DFT results

InGaAl2B2P6 [P1]; PET-OMat-S (machine-learned potential); formation energy: -0.29 eV atom⁻¹
Ta₃WMo₄ [No. 123]; r²SCAN; a: 3.204 angstrom; c: 12.85 angstrom
Y₃Cu₃Sb₄ [No. 220], As-on-Sb substitution, substitution level 1/16; DFT-LDA (remark: doubtful: it includes the strain energy of another functional's geometry); substitutional energy: -0.13 eV
AuGaTe₂ [No. 72], ultrathin sheet, 2 monolayers; HSE06+D3(BJ); me*: 0.19 mₑ